DFT results

tetragonal La$_2$BiThO$_4$ (P4/mmm, tetragonal) by r2SCAN => net spin moment 0.00 Bohr magnetons per atom